Calculated properties

Ta$_2$W$_5$ (No. 166) was studied in DFT (PBEsol), where its elastic constant C33 equals 430.0 GPa, its elastic constant C44 equals 137.5 GPa, its Poisson's ratio (Hill average) equals 0.309, its longitudinal speed of sound in a polycrystal equals 4.940 km/s, its transverse speed of sound in a polycrystal equals 2.597 km/s and its elastic Debye temperature equals 342.2 K. Within DFT (PBEsol), LaNiIn$_2$Si (No. 44) is found to have a volume of 20.7 Å³/atom. ordered CuAlSe$_{0.5}$S$_{0.5}$Te (No. 5) was studied in DFT (PBEsol), where its mean electron effective mass equals 0.15 m_e. Within DFT (r2SCAN), VCuPd$_2$ (No. 123) is found to have a lattice constant a of 2.734 Å, a lattice constant c of 7.265 Å, a density of 10.01 g/cm³, a mean distance to the nearest neighbour of 2.652 Å, a mean distance from Cu to its 12 nearest neighbours of 2.679 Å and a mean distance from Pd to its 12 nearest neighbours of 2.680 Å.